Computed values

formula  system  method  remark  core-level Zn 2p binding-energy shift (relative to its element's mean in the defect-free film) [eV]
melt-quenched amorphous InGaZnO₄ (quench rate 270 K/ps)  Zn atom (with a share of the trapped electrons; neighbours O at 2.06, 2.10 and 2.24 Å; nearest metal Zn at 2.57 Å; 1.67 Å from the defect) at an O vacancy (charge 0; the missing O was bonded to 1 In and 2 Zn; nearest metals Zn at 1.7 Å, Zn at 1.7 Å, In at 2.5 Å, Ga at 3.6 Å and Zn at 3.6 Å)  r2SCAN ΔSCF  not checked against measurements; a learned potential made the glass  0.00